| Crystal | Symmetry | Case | Functional | Remark | Result |
|---|---|---|---|---|---|
| MnFe(001) surface | Pmma | slab: large | RPBE | relaxed again to a b axis 7% shorter than its try's | ΔE_N (RPBE) -1.13 eV; ΔE_O (RPBE) -0.91 eV; DFT-RPBE ΔΔE_ads(N − O) -0.217 eV |
| Ti2AlSi3 | Amm2 | (001) surface | RPBE | - | ΔE_N (RPBE) -0.41 eV |
| BaPt₂(111) surface | Fd3̄m | - | RPBE | - | ΔE_N (RPBE) 0.13 eV |
| Ca₁₃Ir₂ | P1̄ | - | RPBE | −1.67 eV and −1.48 eV on other faces | ΔE_N (RPBE) -1.33 eV |
| Sc₃FeGe₃(201̄) surface | C2/m | - | RPBE | - | ΔE_N (RPBE) -0.28 eV |
| Hf₃Nb₂Ga₃ | P6₃/mcm | slab: large | RPBE | −2.71 eV and −3.33 eV on other faces | ΔE_N (RPBE) -1.78 eV |
| HfTi₄N₄ | C2/m | - | RPBE | −2.22 eV and −3.10 eV on other faces | ΔE_N (RPBE) -2.76 eV |
| Tm₄S₃(011̄8) surface | R3̄m | - | RPBE | - | ΔE_N (RPBE) -2.74 eV |
| Mn₃GaC(100) surface | Pm3̄m | - | RPBE | - | ΔE_N (RPBE) -0.42 eV |
| ScZr2N3 | Immm | - | RPBE | - | ΔE_N (RPBE) 0.90 eV |
| Hf₃ZrC₄(100) surface | Pm3̄m | - | RPBE | - | ΔE_N (RPBE) 0.06 eV |
| ZrNb₅C₅(010) surface | C2/m | - | RPBE | - | ΔE_N (RPBE) -1.94 eV |
| Fe₆GaAl₅(010) surface | Cmmm | - | RPBE | - | ΔE_N (RPBE) -0.67 eV |
| Dy₄SnTe₃(100) surface | I4/mmm | - | RPBE | - | ΔE_N (RPBE) -0.26 eV |
| DyMn6Sn6 | P6/mmm | (0001) surface | RPBE | - | ΔE_N (RPBE) -0.49 eV |
| CdIn₂GeAs₄(102) surface | I4̄ | - | RPBE | - | ΔE_N (RPBE) 1.81 eV |